Simulation summary

ordered Hf0.75Zr0.25Zn2 [No. 156] was studied in r2SCAN, where its on-site magnetic moment m_Zr equals 0.73 Bohr magnetons.